First-principles data

With PET-OMat-S (machine-learned potential), we obtain for Ti2V2Si3Pd (Pm) a formation energy of -0.5 eV per atom.
With PBE+U, we obtain for GdPr3Co8P8 (P4/mmm) a formation energy of -1.0 eV per atom.